Calculated properties

When AcGaO3 (space group #167) is calculated with r²SCAN, of the electrons alone, at long wavelengths, the real part of the refractive index is 2.119 and the Δn is 0.011.

We ran r²SCAN, of the electrons alone, at long wavelengths on BaSbAsO6 (space group P312) and found that its real part of the refractive index is 1.815 and its Δn is 0.128.

When Sr2NCl (strontium nitride chloride) (space group #166) is calculated with r²SCAN, of the electrons alone, at long wavelengths, the real part of the refractive index is 2.072 and the Δn is 0.094.

We ran r²SCAN, of the electrons alone, at long wavelengths on CuAl3As2Se2 (space group #115) and found that its real part of the refractive index is 2.757 and its Δn is 0.035.

When CuAlP4 (space group #78) is calculated with r²SCAN, of the electrons alone, at long wavelengths, the real part of the refractive index is 3.231 and the Δn is 0.113.

We ran r²SCAN, of the electrons alone, at long wavelengths on KLaO2 (space group #166) and found that its real part of the refractive index is 1.862 and its Δn is 0.191.

When CuPaCl6 (space group #148) is calculated with r²SCAN, of the electrons alone, at long wavelengths, the real part of the refractive index is 2.297 and the Δn is 0.105.

When La(CN2)Cl (space group P21/m) is calculated with r²SCAN, of the electrons alone, at long wavelengths, the real part of the refractive index is 2.101 and the Δn is 0.411.

When NdTiNbO6 (space group P21/c) is calculated with r²SCAN, of the electrons alone, at long wavelengths, the real part of the refractive index is 2.321 and the Δn is 0.170.

We ran r²SCAN, of the electrons alone, at long wavelengths on ordered BaHf0.5Ti0.5O3 (space group #38) and found that its real part of the refractive index is 2.157 and its Δn is 0.077.

We ran r²SCAN, of the electrons alone, at long wavelengths on ferroelectric perovskite cadmium titanium oxide (space group #33) and found that its real part of the refractive index is 2.479 and its Δn is 0.056.

When K2GeF6 (potassium fluorogermanate) (space group #164) is calculated with r²SCAN, of the electrons alone, at long wavelengths, the real part of the refractive index is 1.424 and the Δn is 0.012. Experiment gives it a refractive index of 1.381 (at 589 nm, least principal value).

When pyrite iron disulphide is calculated with r²SCAN, of the electrons alone, the real part of the refractive index is 3.889 and the Δn is 0.000. Experimentally, FeS2 (Pa-3) has a refractive index of 3.07.

When CaSnO3 (calcium tin oxide) (space group #63) is calculated with r²SCAN, of the electrons alone, at long wavelengths, the real part of the refractive index is 1.980 and the Δn is 0.080.

When Ra2BaI3F3 (space group P4/nmm) is calculated with r²SCAN, of the electrons alone, at long wavelengths, the real part of the refractive index is 1.850 and the Δn is 0.030.

We ran r²SCAN, of the electrons alone, at long wavelengths on LuGaF6 (space group R-3) and found that its real part of the refractive index is 1.452 and its Δn is 0.008.